| formula | system | method | remark | r(O-H) [angstrom] | r(O-Si) [angstrom] | bond length between surface O and adsorbate Ta [angstrom] | H···O distance of the donated hydrogen bond [angstrom] |
|---|---|---|---|---|---|---|---|
| amorphous SiO₂ with a surface OH density of 4.1 nm⁻² | surface O atom (bonded to H and Si, and to Ta of the adsorbate; donating an H bond to O; 0.1 Å below the adsorbate-free surface's top heavy atom) beside intact adsorbed TaF5, adsorbate coverage of 0.69 per nm² | r²SCAN+rVV10 | one small patch, and a learned potential made the glass; the surface is metastable, as it has a lower form | 1.03 | 1.64 | 2.20 | 1.47 |